DFT results

* a-In-Ga-O (cation ratio In:Ga = 1:1), In atom (bonded to 6 O; to 5 O without the defect; 3.90 Å from the defect) at an O vacancy holding one H (charge -1; as H on metal; the missing O was bonded to 1 In and 2 Ga; nearest metals In at 1.5 Å, Ga at 1.7 Å, Ga at 2.7 Å, Ga at 3.5 Å and In at 3.7 Å): LAK on r2SCAN geometries (remark: such values missed their lab check, which had only other elements; a learned potential made the glass; metals trap two of the electrons, and in HSE06 such forms are almost never as stable as charge +1) QCC C_Q for In-115 239 MHz
* amorphous In-Ga-Zn-O (In:Ga:Zn = 10:1:1), O atom (bonded to 3 In; to 4 In without the defect; 2.74 Å from the defect) at an O vacancy (charge +2; the missing O was bonded to 3 In and 1 Zn; nearest metals In at 2.5 Å, In at 2.5 Å, In at 2.6 Å, Zn at 2.7 Å and In at 3.3 Å): r2SCAN (remark: not checked against measurements; a learned potential made the glass; without the cell's charged background, about 0.2 eV higher per unit of positive charge; with the core hole its sign may differ) O 1s binding energy shift without final-state effects, relative to the O average in the defect-free film -0.12 eV, O 1s binding energy shift in the initial-state approximation, relative to the same atom without the defect -0.17 eV
* monoclinic HfO2 (P21/c), Al on Hf's site next to N on O's site, charge +3, spin 1/2, on the O site with 3 Hf at a mean 2.08 Å, about C1 symmetry, nucleus: O with 1 N at 1.30 Å and 2 Hf at 2.16 to 2.38 Å, 1.3 Å from the atom with the most spin: HSE06 isotropic hyperfine parameter a for ¹⁷O -25.0 MHz, anisotropic ¹⁷O hyperfine coupling constant b (A∥ = a + 2b) -42.4 MHz, ¹⁷O NQCC -11.6 MHz, η_EFG 0.48, local spin population from Voronoi analysis 0.235 electrons, net s-electron spin within the atom's projector augmented-wave sphere 0.004 electrons
* H_ad–Ti_Mo complex, free-standing 2H-phase MoTe2 single layer: HSE06 (remark: the same atoms are lower as another defect; such sites, shapes and spins missed their lab check) shortest Ti–H bond length, charge state +1 1.84 Å, Bader charge of Ti for the defect in charge state +1 1.43 e, shortest H–Ti bond length, charge state +1 1.84 Å, Bader charge of H for the defect in charge state +1 -0.25 e, total spin moment, charge state 0 1 μB, shortest Ti–H bond length, charge state 0 1.84 Å
* thermal ALD of Ru on Ru(0001) from Ru(dmpd)2, then (CH3)2NNH2, doses: 10 Pa for 2 s then 100 Pa for 10 s, with 5 s purges, dmpd: 2,4-dimethylpentadienyl: a mean-field microkinetic model on optB88-vdW//rev-vdW-DF2 (worse than guessing on published processes) (remark: this model missed its lab check; the model has no sink for the precursor's carbon, so any that stays limits growth; no growth of Ru, with solid C favoured; that may be false, as this functional puts deposition too far uphill) net number of Ru atoms deposited per unit area per cycle at 100 °C 0.00 atoms/nm², net number of Ru atoms deposited per unit area per cycle at 200 °C 0.00 atoms/nm²
* reaction C2H3F(g) + e⁻ → CHF(g) + CH2⁻(g), parent molecule: fluoroethylene: ωB97M-V//ωB97X-D3(BJ) (remark: not checked against measurements) minimum energy thermochemically required for the reaction at 0 K 6.27 eV
* one Cd atom on a free-standing graphene membrane from which one C atom has been removed: HSE06+rVV10 on r2SCAN+rVV10 geometries (remark: the same calculation in r2SCAN+rVV10 missed its lab check) binding strength at the deepest site, measured from the isolated atom (positive if bound) 0.53 eV, relative energy of the permeation transition state (reference: isolated atom) 3.58 eV, energy of the most strongly bound site measured from the adatom state on the pristine sheet -0.35 eV, energy difference between the penetration transition state and an adatom on the pristine sheet, positive if the transition state is higher 3.75 eV
* wurtzite AlN with Yb replacing Al at the 180° domain wall on (10-10), the zigzag inversion boundary IDB*, charge 0, one defect per 93 Å² of wall: LDA on r2SCAN+rVV10 geometries (remark: not checked against measurements) trapping energy of the defect at the domain wall, positive if attractive 0.053 eV, absolute energy difference between the two domains 0.000 eV